Q: What does r²SCAN shifted to the HSE06 gap give for CoKIO<sub>6</sub> in P312?
A: The n<sub>o</sub>(589 nm) is 2.11 and the refractive index n<sub>c</sub> at 589 nm is 1.85.

Task: estimate the r²SCAN result for InCuPd<sub>4</sub> in C2/m.
Answer: interband ε<sub>2</sub> at 0.5 eV 39, interband ε<sub>2</sub> at 0.75 eV 25, interband ε<sub>2</sub> at 1 eV 24, interband ε<sub>2</sub> at 1.25 eV 23, interband ε<sub>2</sub> at 1.5 eV 19 and interband ε<sub>2</sub> at 2 eV 15

Task: estimate the r²SCAN+rVV10 result for ZrPu<sub>2</sub>Cs<sub>3</sub>Se<sub>6</sub> in C2/m.
Answer: ω<sub>p</sub> 0.64 eV, RMS Fermi velocity 1.04 ×10⁵ m/s, product of resistivity and mean free path 159 ×10⁻¹⁶ Ω m², min. plasma freq. 0.40 eV, maximum plasma energy ħω_p 0.77 eV and resistivity–mean free path product along the best axis 114 ×10⁻¹⁶ Ω m²

Q: What does r²SCAN+rVV10 give for C<sub>7</sub>H<sub>5</sub>BrO<sub>2</sub> in P2<sub>1</sub>/c?
A: The E<sub>f</sub> is -0.22 eV/atom.